Relaxed structures from a DFT study of these cases:
- a Si vacancy with N in place of C beside it near the interface of nitrided SiO2 on the polar faces of 4H-SiC
- a Si vacancy near the interface of nitrided SiO2 on the polar faces of 4H-SiC

They can include metastable forms and reference structures, such as a clean host or a free molecule. Learned potentials proposed many of the starting structures, and made any amorphous part.

A periodic cell (C82H3N14O62Si121, charge +1), relaxed in r2SCAN:
282
Lattice="11.0972 0 0 -0.4268 11.089 0 -0.4669 -0.38 26.8402" pbc="T T T"
C 7.963 0.708 0.55
C 2.002 2.066 0.722
C 3.26 7.298 0.707
C 0.185 7.958 0.692
C 10.104 2.948 0.799
C 6.317 6.523 0.764
N 4.976 1.385 0.935
C 1.188 5.067 0.873
N 8.349 8.797 0.9
N 5.376 9.577 0.881
N 10.519 10.981 0.908
N 7.064 3.615 0.975
N 4.162 4.291 0.988
N 9.224 5.835 1.014
N 2.422 10.259 0.956
Si 9.703 1.145 1.312
Si 5 7.862 1.286
Si 1.966 8.562 1.343
Si 10.022 9.299 1.3
Si 7.076 10.018 1.259
Si 1.55 0.334 1.368
Si 6.653 1.909 1.352
Si 3.728 2.595 1.371
Si 0.737 3.339 1.428
Si 8.748 4.144 1.426
Si 5.812 4.783 1.44
Si 2.915 5.525 1.435
Si 8.022 7.086 1.409
Si 4.109 10.768 1.372
Si -0.184 6.262 1.467
C 9.653 1.143 3.221
C 4.962 7.783 3.208
C 1.962 8.514 3.249
C 10.1 9.252 3.222
C 7.096 10.039 3.194
C 1.548 0.39 3.265
C 6.675 1.865 3.252
C 3.679 2.597 3.275
C 0.714 3.344 3.3
C 8.797 4.097 3.296
C 5.822 4.834 3.311
C 2.85 5.577 3.307
C -0.146 6.304 3.321
C 7.949 7.066 3.285
C 4.107 10.745 3.268
Si 8.805 10.495 3.846
Si 6.243 0.149 3.886
Si 3.25 0.879 3.912
Si 0.269 1.613 3.889
Si 8.373 2.362 3.886
Si 5.389 3.096 3.909
Si 2.424 3.841 3.917
Si 10.511 4.577 3.909
Si 7.522 5.337 3.919
Si 4.553 6.073 3.909
Si 1.563 6.804 3.918
Si 9.658 7.551 3.903
Si 6.668 8.306 3.861
Si 3.68 9.017 3.876
Si 0.693 9.757 3.893
C 6.236 0.143 5.796
C 3.246 0.882 5.826
C 0.263 1.621 5.79
C 8.372 2.359 5.783
C 5.383 3.096 5.811
C 2.413 3.849 5.804
C 10.503 4.594 5.783
C 7.515 5.33 5.803
C 4.55 6.073 5.8
C 1.56 6.818 5.821
C 9.651 7.552 5.791
C 6.661 8.289 5.774
C 3.682 9.017 5.794
C 0.696 9.765 5.812
C 8.799 10.486 5.755
Si 9.648 1.115 6.381
Si 6.668 1.865 6.416
Si 3.673 2.608 6.441
Si 0.689 3.364 6.368
Si 8.793 4.095 6.388
Si 5.811 4.827 6.426
Si 2.85 5.579 6.417
Si -0.164 6.325 6.394
Si 7.943 7.054 6.409
Si 4.966 7.79 6.421
Si 1.983 8.546 6.449
Si 10.08 9.268 6.41
Si 7.093 10.002 6.403
Si 4.103 10.738 6.433
Si 1.539 0.403 6.451
C 0.653 3.407 8.224
C 9.645 1.103 8.26
C 6.664 1.862 8.309
C 8.782 4.096 8.264
C 5.803 4.812 8.325
C 2.856 5.578 8.299
C -0.168 6.343 8.27
C 7.945 7.038 8.307
C 4.968 7.778 8.32
C 10.084 9.265 8.305
C 7.092 9.99 8.305
C 1.518 0.429 8.405
C 3.66 2.603 8.352
C 1.989 8.568 8.383
C 4.101 10.738 8.352
Si 10.043 2.843 8.814
Si 1.127 5.142 8.847
Si 7.946 0.623 8.925
Si 7.098 3.588 8.927
Si 9.243 5.807 8.91
Si 6.241 6.532 8.946
Si 0.268 8.043 8.944
Si 8.377 8.759 8.932
Si 10.902 -0.114 8.954
Si 4.965 1.373 8.957
Si 1.903 2.206 8.959
Si 4.102 4.314 8.978
Si 3.268 7.293 8.969
Si 5.392 9.49 8.954
Si 2.393 10.318 9.033
C 10.114 2.771 10.661
C 1.162 5.111 10.704
N 10.324 10.889 10.715
C 7.976 0.604 10.826
C 7.148 3.562 10.822
C 9.278 5.767 10.81
C 6.252 6.483 10.846
C 0.274 8.03 10.849
C 8.395 8.726 10.827
C 5.021 1.323 10.853
Si 0.805 3.283 10.929
C 4.083 4.208 10.896
C 3.276 7.261 10.875
C 5.41 9.439 10.865
C 2.36 10.334 11.067
Si 9.727 1.07 11.366
Si 8.896 4.018 11.393
Si 7.984 6.992 11.427
Si 10.099 9.278 11.425
Si 6.731 1.849 11.454
Si 5.854 4.746 11.495
Si 2.838 5.502 11.489
Si -0.114 6.261 11.454
Si 4.991 7.703 11.511
Si 1.97 8.474 11.529
Si 7.134 9.963 11.463
Si 4.23 10.716 11.533
Si 3.7 2.385 11.607
C 2.38 0.348 11.938
C 0.957 3.185 12.675
C 1.807 0.284 13.328
C 9.845 1.088 13.255
C 6.778 1.833 13.325
C 8.996 3.983 13.295
C 8.053 7.001 13.287
C 10.179 9.27 13.333
C 5.975 4.775 13.403
C 2.881 5.446 13.424
C -0.057 6.183 13.4
C 5.025 7.667 13.43
C 2.035 8.407 13.389
C 7.187 9.955 13.352
C 4.257 10.663 13.414
C 3.809 2.553 13.469
Si 0.504 1.745 13.71
Si -0.258 4.282 13.738
Si 2.317 3.67 13.842
Si 8.528 2.296 13.89
Si 7.751 5.269 13.905
Si 9.738 7.523 13.923
Si 8.89 10.497 13.928
Si 6.368 0.11 13.993
Si 5.543 3.083 14.044
Si 6.765 8.204 13.98
Si 3.757 8.923 13.956
Si 0.789 9.653 14.027
Si 3.494 0.84 14.097
Si 4.613 5.903 14.064
Si 1.627 6.664 14.094
C 0.804 3.195 15.021
O 8.538 2.143 15.527
O 8.05 5.375 15.514
H 6.777 8.196 15.461
N 9.572 7.727 15.632
O 3.538 8.91 15.57
O 8.664 10.705 15.563
N 6.421 0.382 15.729
O 3.747 0.905 15.717
O 4.594 5.616 15.697
N 5.496 3.061 15.799
N 0.777 9.408 15.782
N 1.689 6.764 15.865
H 0.719 3.172 16.105
Si 8.054 0.732 16.204
Si 2.171 8.414 16.296
Si 5.18 1.429 16.362
Si 9.074 6.26 16.408
O 10.45 5.393 16.674
Si -0.586 8.751 16.678
Si 5.084 4.461 16.757
Si 0.672 6.228 17.191
O 6.188 5.168 17.712
O 8.312 6.719 17.724
O 0.074 7.662 17.699
O 8.045 0.882 17.779
O 3.977 3.895 17.834
O 2.604 8.433 17.823
O 9.793 9.656 17.812
O 5.009 1.502 17.971
Si 6.955 6.346 18.509
O 1.207 5.644 18.623
O 6.062 7.692 18.641
O 0.36 0.591 18.787
Si 4.057 2.57 18.784
O 2.578 1.956 18.966
Si 10.067 10.435 19.206
Si 7.698 0.389 19.28
O 6.1 10.346 19.286
Si 2.531 8.839 19.373
O 2.161 10.409 19.428
Si 1.775 0.713 19.578
Si 5.617 8.836 19.704
O 9.071 -0.255 19.797
O 7.491 5.82 19.928
Si 0.729 6.366 20.045
O 4.029 8.738 19.951
O 7.471 1.733 20.14
O 10.186 6.222 20.128
O 1.495 7.818 20.099
O 4.657 2.832 20.247
O -0.325 9.773 20.546
Si 8.847 5.526 20.764
O 8.967 3.898 20.874
O 6.301 8.45 21.108
O 1.417 0.856 21.164
Si 7.963 2.711 21.353
O 1.224 5.641 21.408
Si 5.161 2.625 21.768
Si 0.227 10.652 21.823
O 6.589 3.379 21.918
O 5.452 1.073 22.148
O 8.585 6.142 22.225
O 7.587 10.454 22.161
O 8.699 1.842 22.509
Si 6.619 9.211 22.483
O 10.534 0.003 22.763
O 4.023 3.127 22.784
O 1.282 9.896 22.795
Si 8.989 0.326 23.008
Si 1.309 5.776 23.014
O 5.295 9.79 23.203
O 7.346 8.177 23.445
Si 5.282 0.22 23.515
Si 7.732 6.622 23.49
O 2.354 6.925 23.458
O 1.849 4.369 23.564
O 6.393 5.725 23.669
O -0.089 6.119 23.741
O 3.724 0.225 23.863
Si 3.202 3.663 24.06
Si 2.039 10.361 24.159
O 8.642 0.013 24.578
O 4.587 7.329 24.727
O 6.144 0.834 24.764
O 4.205 4.689 24.808
Si 5.3 5.875 24.84
O 8.635 6.547 24.809
Si 2.988 7.533 24.806
O 2.569 9.068 24.948
O 1.503 0.14 25.118
O 2.654 2.535 25.087
Si 10.122 6.055 25.094
O -0.063 2.167 25.211
O 8.253 2.367 25.348
Si 7.598 0.858 25.506
O 9.963 4.475 25.468
Si 1.415 1.658 25.679
Si 9.718 2.915 25.817
O 2.505 6.711 26.132
O -0.3 7.152 26.125
O 6.136 5.873 26.219
H 0.77 4.692 26.623

A periodic cell (C82H3N14O62Si121, net moment 1 μB), relaxed in r2SCAN:
282
Lattice="11.0972 0 0 -0.4268 11.089 0 -0.4669 -0.38 26.8402" pbc="T T T"
C 7.961 0.706 0.549
C 1.999 2.064 0.722
C 3.257 7.296 0.709
C 0.182 7.956 0.693
C 10.101 2.946 0.8
C 6.314 6.522 0.767
N 4.972 1.382 0.934
C 1.185 5.065 0.872
N 8.345 8.794 0.899
N 5.373 9.574 0.881
N 10.516 10.979 0.907
N 7.06 3.612 0.973
N 4.158 4.288 0.987
N 9.22 5.832 1.012
N 2.418 10.257 0.955
Si 9.7 1.142 1.316
Si 4.997 7.86 1.293
Si 1.963 8.56 1.348
Si 10.019 9.297 1.304
Si 7.073 10.015 1.264
Si 1.547 0.332 1.373
Si 6.649 1.907 1.356
Si 3.725 2.592 1.377
Si 0.735 3.338 1.432
Si 8.743 4.143 1.43
Si 5.808 4.78 1.444
Si 2.912 5.522 1.439
Si 8.019 7.083 1.414
Si 4.106 10.765 1.378
Si -0.188 6.26 1.47
C 9.649 1.141 3.22
C 4.959 7.78 3.21
C 1.959 8.511 3.249
C 10.096 9.249 3.221
C 7.093 10.036 3.194
C 1.544 0.388 3.264
C 6.671 1.862 3.252
C 3.675 2.594 3.275
C 0.711 3.342 3.3
C 8.792 4.095 3.295
C 5.818 4.831 3.311
C 2.847 5.574 3.307
C -0.15 6.302 3.319
C 7.946 7.063 3.285
C 4.104 10.742 3.269
Si 8.801 10.493 3.85
Si 6.238 0.146 3.892
Si 3.247 0.876 3.92
Si 0.265 1.611 3.893
Si 8.369 2.36 3.89
Si 5.384 3.093 3.916
Si 2.421 3.837 3.922
Si 10.506 4.576 3.911
Si 7.517 5.334 3.924
Si 4.55 6.069 3.915
Si 1.559 6.801 3.923
Si 9.655 7.548 3.908
Si 6.665 8.304 3.867
Si 3.677 9.015 3.883
Si 0.69 9.755 3.898
C 6.232 0.14 5.797
C 3.242 0.878 5.827
C 0.259 1.619 5.786
C 8.366 2.357 5.782
C 5.377 3.092 5.813
C 2.41 3.846 5.804
C 10.497 4.593 5.779
C 7.509 5.327 5.804
C 4.546 6.069 5.801
C 1.556 6.814 5.818
C 9.647 7.549 5.789
C 6.658 8.286 5.773
C 3.679 9.013 5.794
C 0.693 9.762 5.81
C 8.796 10.484 5.753
Si 9.645 1.114 6.385
Si 6.662 1.861 6.425
Si 0.682 3.363 6.371
Si 8.788 4.092 6.393
Si 5.805 4.822 6.436
Si 2.845 5.574 6.425
Si -0.167 6.323 6.399
Si 7.939 7.051 6.415
Si 4.962 7.787 6.428
Si 10.078 9.266 6.413
Si 7.09 10 6.409
Si 4.099 10.733 6.448
Si 1.534 0.402 6.462
Si 3.667 2.602 6.454
Si 1.98 8.542 6.457
C 0.645 3.408 8.214
C 9.64 1.103 8.257
C 6.657 1.857 8.312
C 8.776 4.094 8.264
C 5.795 4.805 8.329
C 2.853 5.573 8.301
C -0.172 6.342 8.27
C 7.941 7.035 8.307
C 4.966 7.774 8.32
C 10.082 9.262 8.3
C 7.092 9.987 8.303
C 1.511 0.427 8.399
C 3.652 2.595 8.358
C 1.987 8.563 8.373
C 4.095 10.73 8.354
Si 10.04 2.843 8.815
Si 7.943 0.62 8.931
Si 7.092 3.582 8.934
Si 1.123 5.139 8.851
Si 9.24 5.805 8.913
Si 0.272 8.044 8.946
Si 8.378 8.757 8.936
Si 10.9 -0.116 8.954
Si 4.957 1.361 8.977
Si 1.886 2.207 8.97
Si 4.092 4.301 8.996
Si 6.236 6.525 8.952
Si 3.264 7.292 8.973
Si 5.392 9.486 8.964
Si 2.381 10.315 9.067
C 10.113 2.772 10.659
C 1.158 5.111 10.703
N 10.31 10.885 10.704
C 7.978 0.601 10.826
C 7.146 3.555 10.825
C 9.281 5.768 10.808
C 6.251 6.468 10.847
C 0.289 8.039 10.847
C 8.406 8.718 10.827
C 5.028 1.3 10.865
Si 0.81 3.276 10.928
C 4.067 4.183 10.906
C 3.277 7.266 10.875
C 5.44 9.427 10.865
C 2.421 10.354 11.041
Si 9.727 1.071 11.364
Si 8.894 4.017 11.391
Si -0.108 6.27 11.449
Si 7.984 6.988 11.424
Si 10.11 9.28 11.422
Si 6.723 1.838 11.456
Si 5.838 4.727 11.495
Si 2.839 5.497 11.487
Si 4.998 7.701 11.505
Si 1.992 8.523 11.521
Si 7.143 9.956 11.459
Si 4.217 10.676 11.531
Si 3.646 2.271 11.655
C 2.399 0.489 11.913
C 0.961 3.181 12.675
C 9.836 1.096 13.247
C 6.779 1.831 13.329
C 8.997 3.987 13.292
C 8.059 7.003 13.285
C 10.194 9.282 13.33
C 1.813 0.34 13.392
C 5.976 4.771 13.404
C 2.881 5.449 13.422
C -0.055 6.191 13.392
C 5.03 7.662 13.427
C 2.041 8.425 13.387
C 7.195 9.954 13.351
C 4.262 10.652 13.424
C 3.814 2.545 13.505
Si 0.505 1.736 13.719
Si -0.252 4.285 13.729
Si 2.32 3.665 13.845
Si 8.528 2.298 13.88
Si 7.751 5.271 13.898
Si 9.748 7.535 13.912
Si 8.898 10.503 13.918
Si 6.368 0.106 13.991
Si 5.539 3.077 14.044
Si 6.768 8.205 13.974
Si 3.765 8.926 13.954
Si 0.81 9.7 14.017
Si 3.479 0.817 14.124
Si 4.614 5.902 14.056
Si 1.629 6.676 14.078
C 0.791 3.214 15.017
O 8.551 2.15 15.522
O 8.047 5.384 15.512
H 6.783 8.192 15.455
N 9.58 7.735 15.626
O 3.55 8.893 15.573
O 8.687 10.709 15.559
N 6.443 0.38 15.733
O 3.779 0.894 15.749
O 4.598 5.614 15.695
N 5.52 3.061 15.806
N 0.786 9.42 15.783
N 1.683 6.768 15.857
H 0.7 3.206 16.101
Si 8.074 0.736 16.192
Si 2.173 8.416 16.283
Si 5.205 1.428 16.366
Si 9.073 6.272 16.397
Si 5.092 4.459 16.747
O 10.442 5.401 16.684
Si -0.575 8.761 16.667
Si 0.669 6.237 17.179
O 6.187 5.171 17.715
O 8.309 6.734 17.717
O 0.074 7.67 17.7
O 8.071 0.885 17.772
O 3.985 3.897 17.833
O 2.607 8.42 17.816
O 9.801 9.663 17.811
O 5.045 1.512 17.984
Si 6.955 6.353 18.498
O 1.205 5.651 18.617
O 6.058 7.696 18.638
O 0.356 0.608 18.795
Si 4.072 2.571 18.776
O 2.593 1.952 18.959
Si 10.069 10.442 19.2
Si 7.706 0.393 19.264
O 6.106 10.351 19.278
Si 2.532 8.838 19.357
O 2.151 10.406 19.41
Si 1.781 0.717 19.567
Si 5.617 8.845 19.694
O 9.072 -0.255 19.799
O 7.492 5.83 19.921
O 4.029 8.754 19.946
Si 0.73 6.373 20.034
O 7.474 1.734 20.134
O 10.186 6.23 20.128
O 1.5 7.822 20.1
O 4.651 2.838 20.25
O -0.323 9.78 20.543
Si 8.846 5.53 20.755
O 8.966 3.902 20.865
O 6.298 8.459 21.101
O 1.433 0.857 21.159
Si 7.965 2.712 21.343
O 1.222 5.646 21.402
Si 5.162 2.626 21.764
Si 0.233 10.658 21.816
O 6.592 3.378 21.914
O 5.455 1.073 22.145
O 8.582 6.137 22.221
O 7.594 10.452 22.164
O 8.7 1.845 22.503
Si 6.62 9.212 22.477
O 10.54 0.015 22.757
O 4.031 3.123 22.791
O 1.282 9.899 22.794
Si 8.994 0.33 23.005
Si 1.307 5.778 23.007
O 5.298 9.792 23.201
O 7.342 8.172 23.437
Si 5.285 0.222 23.512
Si 7.73 6.618 23.486
O 2.347 6.928 23.458
O 1.853 4.37 23.552
O 6.391 5.721 23.67
O -0.091 6.113 23.739
O 3.726 0.227 23.86
Si 3.201 3.663 24.059
Si 2.041 10.364 24.156
O 8.646 0.018 24.576
O 4.584 7.329 24.715
O 6.147 0.834 24.761
O 4.202 4.691 24.808
Si 5.297 5.876 24.84
O 8.635 6.546 24.803
Si 2.985 7.533 24.805
O 2.571 9.07 24.943
O 1.504 0.143 25.115
O 2.648 2.538 25.084
Si 10.12 6.053 25.095
O -0.065 2.167 25.211
O 8.252 2.366 25.346
Si 7.6 0.856 25.509
O 9.959 4.473 25.465
Si 1.413 1.659 25.684
Si 9.716 2.913 25.821
O 2.507 6.713 26.131
O -0.302 7.151 26.122
O 6.13 5.878 26.219
H 0.768 4.69 26.622

A periodic cell (C82H3N14O62Si121, charge -1, net moment 2 μB), relaxed in r2SCAN:
282
Lattice="11.0972 0 0 -0.4268 11.089 0 -0.4669 -0.38 26.8402" pbc="T T T"
C 7.982 0.703 0.542
C 2.02 2.06 0.717
C 3.28 7.291 0.698
C 0.202 7.951 0.689
C 10.123 2.942 0.798
C 6.334 6.519 0.759
N 4.998 1.379 0.923
C 1.208 5.06 0.864
N 8.368 8.787 0.888
N 5.398 9.568 0.868
N 2.443 10.251 0.942
N 10.537 10.972 0.898
N 7.087 3.61 0.968
N 4.186 4.285 0.973
N 9.243 5.827 1.005
Si 9.723 1.136 1.313
Si 5.02 7.855 1.289
Si 1.987 8.553 1.339
Si 10.039 9.29 1.302
Si 7.097 10.008 1.26
Si 1.57 0.325 1.367
Si 6.674 1.904 1.352
Si 3.751 2.589 1.369
Si 0.757 3.334 1.431
Si 8.769 4.138 1.434
Si 5.835 4.779 1.439
Si 2.937 5.517 1.431
Si 8.042 7.078 1.411
Si 4.132 10.76 1.368
Si -0.165 6.252 1.47
C 9.676 1.135 3.214
C 6.704 1.857 3.239
C 4.986 7.775 3.201
C 1.985 8.499 3.232
C 10.118 9.241 3.212
C 7.121 10.03 3.186
C 1.57 0.379 3.251
C 3.706 2.591 3.26
C 0.738 3.335 3.293
C 8.823 4.09 3.297
C 5.848 4.831 3.301
C 2.876 5.566 3.294
C -0.127 6.29 3.316
C 7.973 7.059 3.281
C 4.134 10.735 3.252
Si 6.269 0.142 3.883
Si 3.277 0.869 3.901
Si 0.293 1.605 3.891
Si 8.399 2.354 3.894
Si 5.421 3.091 3.901
Si 2.447 3.831 3.917
Si 10.538 4.564 3.924
Si 7.549 5.33 3.927
Si 4.576 6.064 3.912
Si 1.584 6.787 3.913
Si 9.683 7.54 3.912
Si 6.691 8.299 3.867
Si 3.703 9.008 3.872
Si 0.714 9.741 3.882
Si 8.829 10.488 3.852
C 6.269 0.14 5.779
C 3.276 0.872 5.793
C 0.291 1.607 5.779
C 8.404 2.352 5.783
C 5.429 3.095 5.782
C 2.441 3.836 5.793
C 10.538 4.574 5.795
C 7.549 5.326 5.803
C 4.572 6.065 5.796
C 1.58 6.79 5.797
C 9.68 7.539 5.794
C 6.686 8.284 5.772
C 3.704 9.005 5.774
C 0.718 9.738 5.776
C 8.827 10.481 5.755
Si 1.566 0.369 6.422
Si 9.681 1.111 6.4
Si 6.699 1.861 6.422
Si 3.725 2.601 6.408
Si 0.725 3.34 6.403
Si 8.825 4.086 6.411
Si 5.843 4.824 6.429
Si 2.868 5.562 6.425
Si -0.135 6.306 6.416
Si 7.97 7.051 6.424
Si 4.985 7.787 6.428
Si 2 8.512 6.427
Si 10.108 9.259 6.418
Si 7.119 10 6.414
Si 4.134 10.732 6.42
C 1.555 0.361 8.316
C 9.679 1.106 8.273
C 6.696 1.864 8.307
C 3.736 2.603 8.269
C 0.722 3.345 8.266
C 8.821 4.09 8.28
C 5.839 4.822 8.313
C 2.87 5.561 8.301
C -0.14 6.312 8.289
C 7.971 7.045 8.312
C 4.982 7.782 8.317
C 1.997 8.512 8.31
C 10.109 9.261 8.305
C 7.117 9.996 8.304
C 4.133 10.733 8.304
Si 7.974 0.631 8.943
Si 4.984 1.367 8.95
Si 2.03 2.093 8.87
Si 10.093 2.838 8.862
Si 7.124 3.593 8.942
Si 1.154 5.094 8.9
Si 9.261 5.807 8.936
Si -0.155 -0.112 8.967
Si 4.134 4.319 8.962
Si 6.262 6.548 8.953
Si 3.275 7.283 8.97
Si 0.289 8.03 8.951
Si 8.402 8.772 8.95
Si 5.406 9.503 8.963
Si 2.425 10.237 8.974
C 2.102 2.266 10.659
C 10.094 2.81 10.707
N 10.315 10.924 10.718
C 7.972 0.64 10.836
C 4.989 1.37 10.847
C 7.139 3.598 10.833
C 1.147 5.126 10.762
C 9.268 5.798 10.834
C 6.268 6.547 10.845
C 8.408 8.768 10.841
C 2.546 10.118 10.811
C 4.152 4.326 10.87
C 3.268 7.264 10.875
C 0.268 8.055 10.854
C 5.417 9.492 10.863
Si 0.729 3.332 11.168
Si 9.723 1.107 11.406
Si 8.872 4.053 11.437
Si 7.983 7.045 11.443
Si 6.693 1.873 11.451
Si 3.696 2.582 11.499
Si 5.864 4.824 11.484
Si 2.84 5.535 11.499
Si -0.13 6.302 11.491
Si 4.976 7.759 11.501
Si 1.971 8.52 11.514
Si 10.113 9.326 11.451
Si 7.119 10.001 11.464
Si 4.122 10.743 11.501
C 0.743 3.315 12.891
C 9.751 1.155 13.296
C 6.693 1.885 13.322
C 8.002 7.058 13.308
C 3.691 2.609 13.414
C 8.909 4.05 13.353
C 5.908 4.834 13.396
C 2.826 5.507 13.434
C -0.129 6.261 13.439
C 4.969 7.727 13.424
C 1.964 8.495 13.399
C 10.131 9.333 13.368
C 7.12 10.011 13.355
C 4.135 10.722 13.398
C 1.585 0.438 13.892
Si 0.388 1.816 13.922
Si 8.433 2.348 13.903
Si 2.213 3.741 13.909
Si -0.365 4.384 13.904
Si 7.666 5.327 13.923
Si 9.686 7.597 13.948
Si 3.681 8.989 13.95
Si 8.828 10.556 13.936
Si 6.265 0.161 13.966
Si 5.432 3.129 14.001
Si 6.702 8.266 13.976
Si 3.321 0.89 14.102
Si 4.553 5.967 14.055
Si 1.565 6.733 14.088
Si 0.728 9.778 14.119
C 0.719 3.356 15.205
O 8.454 2.184 15.548
O 7.943 5.444 15.545
H 6.716 8.254 15.459
O 3.491 8.913 15.579
O 8.613 10.733 15.583
N 6.368 0.415 15.715
O 3.737 0.995 15.714
O 4.562 5.686 15.703
N 9.51 7.766 15.67
N 5.446 3.124 15.77
N 1.631 6.756 15.878
N 0.737 9.366 15.87
Si 7.992 0.755 16.189
Si 5.152 1.489 16.331
H 0.702 3.343 16.295
Si 2.136 8.397 16.31
Si 8.986 6.312 16.425
Si 5.031 4.504 16.731
O 10.341 5.424 16.723
Si -0.619 8.741 16.727
Si 0.605 6.223 17.186
O 6.124 5.182 17.736
O 7.991 0.881 17.775
O 3.928 3.931 17.826
O 8.233 6.772 17.756
O 0.013 7.64 17.761
O 2.61 8.354 17.84
O 9.749 9.654 17.859
O 5.02 1.56 17.958
Si 6.885 6.361 18.524
O 1.158 5.625 18.621
O 5.972 7.692 18.684
O 0.302 0.631 18.816
Si 4.033 2.596 18.751
O 2.564 1.95 18.941
Si 10.02 10.462 19.222
Si 7.65 0.401 19.268
O 6.057 10.353 19.316
Si 2.487 8.825 19.359
O 2.083 10.389 19.358
Si 1.749 0.717 19.544
Si 5.556 8.852 19.733
O 9.026 -0.217 19.816
O 7.437 5.831 19.945
Si 0.687 6.365 20.024
O 3.968 8.785 20.002
O 7.413 1.744 20.136
O 10.144 6.224 20.132
O 1.454 7.816 20.114
O 4.611 2.844 20.237
O -0.368 9.801 20.566
Si 8.805 5.53 20.754
O 8.926 3.901 20.866
O 1.445 0.854 21.149
O 6.252 8.458 21.133
Si 7.919 2.716 21.34
O 1.187 5.636 21.395
Si 5.126 2.628 21.746
Si 0.222 10.678 21.818
O 6.55 3.388 21.913
O 5.431 1.08 22.146
O 8.57 6.137 22.227
O 7.607 10.429 22.17
O 8.653 1.844 22.498
Si 6.613 9.211 22.498
O 10.54 0.067 22.762
O 3.991 3.125 22.771
O 1.266 9.91 22.796
Si 8.984 0.338 23
Si 1.287 5.779 22.995
O 5.308 9.812 23.233
O 2.338 6.924 23.442
Si 5.281 0.241 23.522
Si 7.724 6.611 23.495
O 7.33 8.165 23.456
O 1.829 4.375 23.559
O 6.39 5.707 23.667
O -0.104 6.127 23.733
O 3.722 0.229 23.87
Si 3.183 3.666 24.049
Si 2.037 10.363 24.155
O 8.639 0.021 24.57
O 4.582 7.323 24.685
O 6.148 0.863 24.763
O 4.194 4.688 24.792
Si 5.291 5.87 24.832
O 8.63 6.537 24.812
Si 2.984 7.526 24.788
O 2.57 9.063 24.928
O 1.504 0.136 25.12
O 2.646 2.535 25.074
Si 10.121 6.053 25.096
O -0.057 2.163 25.207
O 8.265 2.371 25.345
Si 7.605 0.865 25.51
O 9.975 4.47 25.457
Si 1.419 1.655 25.685
Si 9.729 2.913 25.823
O 2.522 6.706 26.118
O -0.293 7.149 26.116
O 6.127 5.878 26.207
H 0.787 4.686 26.615
